DFT results

Task: estimate the LDA (VWN) result for monoclinic Cl2I4P3Rh3 (Cm) (remark: doubtful: it includes the strain energy of another functional's geometry).
Answer: E_mix (ref. RhPCl2 and RhPI2, both P3m1) -2.573 meV atom⁻¹